Simulation summary

Formula, Symmetry, Method, Result, experiment
tetragonal europous sulfate (EuSO4), "I-42m, #121", "r2SCAN+U, with Eu²⁺ and U = 5 eV", position of the lowest empty 4f level by r2SCAN+U 13.4 eV; position of the highest filled 4f level by r2SCAN+U 2.5 eV, -
tetragonal uranium oxide telluride (UOTe), "P4/nmm, #129", r2SCAN+rVV10, density 10.44 g/cm³; energy above competing phases -52 meV/atom; cohesive energy 6.20 eV/atom; states at Fermi level 0.17 per eV per atom, density = 10.55 g/cm³ (tetragonal)
rhombohedral Ba3Ca2Ti2O9, "R-3m, #166", DFT (r2SCAN), volume 14.6 Å³/atom, -
rhombohedral Cu3TaSe3S, "R3m, #160", hybrid DFT (HSE06), calculated band gap 2.57 eV, -